{"compound": "ZrZn/AlGaN₂(0001) stack", "method": "r2SCAN with HSE06 band edges", "remark": "this method failed its lab check", "electron barrier [eV]": 1.26, "hole barrier [eV]": 2.93}
{"compound": "film of Ti₂O₃(112̄0) on KLuS₂(101̄1)", "method": "r2SCAN+rVV10 with HSE06 band edges", "remark": "this method failed a lab check: a barrier's change between two metals on one substrate", "electron barrier [eV]": 1.03, "hole barrier [eV]": 2.25}
{"compound": "ErSi/ZnO(0001̄) stack", "method": "r2SCAN with HSE06 band edges", "remark": "this method failed its lab check; 4f levels left out", "electron barrier [eV]": -0.79, "hole barrier [eV]": 3.29}
{"compound": "BeAl₂O₄(101) (olivine type)/Al₃Sc(111) interface", "method": "r2SCAN+rVV10 with HSE06 band edges", "electron barrier [eV]": 4.00}